Task: estimate the PBE result for SnWO<sub>5</sub> (No. 107) (remark: doubtful).
Answer: hole conductivity effective mass (directional harmonic mean) 1.559 m_e

Q: What does PBE give for GeHf2N4 (Pm) (remark: doubtful)?
A: The hole conductivity effective mass (directional harmonic mean) is 2.149 m_e.

Task: estimate the PBE result for CaCd<sub>2</sub>As<sub>2</sub> (No. 164) ((0001)-plane biaxial strain: -0.5%) (remark: doubtful: the gap is so narrow that the bands may be inverted).
Answer: hole conductivity effective mass (directional harmonic mean) 0.059 m_e

Task: estimate the GLLB-SC result for PbGe<sub>3</sub>Se<sub>4</sub> (No. 6) ((001)-plane biaxial strain: -1.5%).
Answer: hole conductivity effective mass (directional harmonic mean) 0.441 m_e

Task: estimate the GLLB-SC result for an atomically thin sheet of ordered W<sub>0.25</sub>Mo<sub>0.75</sub>S<sub>2</sub> (remark: doubtful).
Answer: hole conductivity effective mass (directional harmonic mean) 2.394 m_e

Q: What does r2SCAN give for CSi<sub>2</sub>O<sub>6</sub> (No. 5)?
A: The hole conductivity effective mass (directional harmonic mean) is 2.774 m_e.

Task: estimate the r²SCAN+rVV10 result for Mo4Se3S5 (Cm) (-2.4% biaxial strain in the (100) plane).
Answer: hole conductivity effective mass (directional harmonic mean) 0.964 m_e

Q: What does r2SCAN give for Ge3SSeTe (P3m1)?
A: The hole conductivity effective mass (directional harmonic mean) is 0.368 m_e, the G<sub>H</sub> is 22.50 GPa, the aggregate Young's modulus Y (VRH) is 55.39 GPa, the C<sub>11</sub> is 97.21 GPa and the C<sub>12</sub> is 29.67 GPa.

Q: What does PBEsol give for alpha-quartz-type FePO4 (P3121) (remark: not the ground state; doubtful)?
A: The hole conductivity effective mass (directional harmonic mean) is 4.152 m_e.

Q: What does r²SCAN+rVV10 give for Mg3SSeTe (P3m1)?
A: The hole conductivity effective mass (directional harmonic mean) is 0.498 m_e.

Task: estimate the LAK result for lutetium scandium oxide (No. 156).
Answer: hole conductivity effective mass (directional harmonic mean) 0.900 m_e

Q: What does PBE give for LaScSi<sub>2</sub>O<sub>7</sub> (No. 5) ((001)-plane biaxial strain: -1%) (remark: doubtful)?
A: The hole conductivity effective mass (directional harmonic mean) is 2.117 m_e.